KOsH2Cl8 (space group P-1, no. 2) by r2SCAN+rVV10 -> unsigned quadrupole coupling constant (QCC) of Os 130 MHz, highest Os NQR frequency 73.6 MHz
CoOs(NH3)6(SCN)6 (space group P-1, no. 2) by r2SCAN+rVV10 -> unsigned quadrupole coupling constant (QCC) of Os 543 MHz, highest Os NQR frequency 293 MHz
TiSnO4 (space group Cm), Nb on Ti's site, site 2a at 0.34 0 0.82 by r2SCAN with HSE06 band edges (remark: further charges may be stable) -> (+/0) defect level above the top of the valence band 3.11 eV, (+/0) defect level below the bottom of the conduction band 0.56 eV
FeCo3Al4 (space group P4/mmm, no. 123) by r2SCAN + SOC -> magnetic anisotropy constant K -0.078 MJ/m³, E_MAE -0.011 meV per magnetic atom
Zn2Sn2SbAs3 (space group C2, no. 5) by r2SCAN+rVV10 -> rms atomic displacement of zinc per Cartesian direction at 298 K 0.115 angstrom, rms atomic displacement of tin per Cartesian direction at 298 K 0.100 angstrom, rms atomic displacement of antimony per Cartesian direction at 298 K 0.100 angstrom, rms atomic displacement of arsenic per Cartesian direction at 298 K 0.098 angstrom
La2Zn2I (space group R-3m, no. 166) by r2SCAN+rVV10 -> ρλ product along the least favorable axis 182 ×10⁻¹⁶ Ω m²
Sr2Au2Pb (space group Cmmm, no. 65) by r²SCAN -> daylight transmittance of a 10 nm film 46 %
Co3Al2Si (space group P4/mmm, no. 123) by r2SCAN + SOC -> magnetic anisotropy constant K -0.044 MJ/m³, E_MAE -0.0061 meV per magnetic atom
Mn2CrGa (space group P4/mmm, no. 123) by r2SCAN + SOC -> m_orb(Mn) for M ∥ c 0.012 Bohr magnetons, m_orb(Cr) for M ∥ c -0.018 Bohr magnetons, m_orb(Ga) for M ∥ c -0.004 Bohr magnetons, Mn orbital moment for magnetization along the a axis 0.010 Bohr magnetons, Cr orbital moment for magnetization along the a axis -0.017 Bohr magnetons, Ga orbital moment for magnetization along the a axis -0.001 Bohr magnetons
NdOs4As12 (space group Im-3) by r²SCAN -> Vzz at the Os nucleus 15.2 ×10²¹ V/m², asymmetry parameter of the electric field gradient at Os 0.00, unsigned quadrupole coupling constant (QCC) of Os 317 MHz, highest Os NQR frequency 158 MHz
BaGeF6 (barium hexafluorogermanate) (space group R-3m, no. 166), Pm-for-Ba substitution, at the allowed chemical potentials that minimize its formation energy by r2SCAN with HSE06 band edges -> midgap formation energy -0.01 eV
tetragonal FeGa3 (001)/β-SiB3 (100) heterojunction by r2SCAN+rVV10 with HSE06 band edges -> valence band offset Ev(FeGa3) − Ev(SiB3) 0.73 eV, conduction band offset Ec(FeGa3) − Ec(SiB3) -0.52 eV